Calculated properties

Mn-for-Ni substitution at the (011) twin boundary of MnP-structure NiSi, 1.51 solute atoms per nm² by DFT-PBEsol (remark: not checked against measurements) => ΔE_seg, most stable site, referenced to the like site in bulk NiSi (negative for binding) -0.11 eV
the transition state of the gas-phase ligand exchange SnH2Cl2 + AlH3 → SnH3Cl + AlH2Cl, singlet path by ωB97X-D3(BJ) => magnitude of the imaginary wavenumber 163 cm^-1, length of the additional Sn-Al bond between the two reactants 3.10 angstrom, Sn-Al MBO (additional reactant–reactant bond) 0.18, Hirshfeld charge of the first reactant fragment 0.06 e
defect complex of an oxygen vacancy and an added chlorine atom near the a-SiO₂/a-InGaZnO₄ heterointerface, 5.6 Å into the amorphous SiO2 from interface 1 by HISS (remark: one site in one model; shallow levels aren't counted) => stable charge state across the a-InGaZnO₄ band gap 1 e
non-crystalline In–Ga–Zn oxide with [In]:[Ga]:[Zn] = 2:1:3, O atom (bonded to 2 Ga and 1 Zn; 3.25 Å from the defect) at interstitial H (charge -1; as a hydroxyl; nearest metals Zn at 2.4 Å, Ga at 2.4 Å, Zn at 2.4 Å, Zn at 2.7 Å and Ga at 3.1 Å) by DFT-r2SCAN (remark: such values missed their lab check; a learned potential made the glass; it may ionize in a larger cell; metals trap two of the electrons, and in HSE06 such forms are almost never as stable as charge +1) => ¹⁷O quadrupolar coupling constant C_Q 4.52 MHz, electric-field-gradient (EFG) asymmetry η 0.57